Simulation summary

When Sn_Hf–N_i in monoclinic HfO2 (ground-state structure at each charge state q) is calculated with DD-r2SCAN (remark: the supercell may bias an open shell's anisotropy; not checked against measurements), the lowest principal elastic dipole moment at charge 0 (positive sign: defect expands the lattice) is -4.4 eV, the intermediate eigenvalue of the elastic dipole tensor in charge state 0 (positive for lattice expansion) is 9.1 eV and the highest principal component of the elastic dipole tensor, P_max (charge state 0, positive for expansion of the host) is 13.9 eV. When Sn on Si's site next to interstitial Li in α-quartz SiO2 [P3221] (charge 0, spin 1/2, about C1 symmetry, nucleus: Si with 4 O at 1.59 to 1.62 Å, 3.22 Å from the atom with the most spin) is calculated with r2SCAN on HSE06 geometries, the spin density integrated over the atom's Voronoi cell is 0.004 electrons.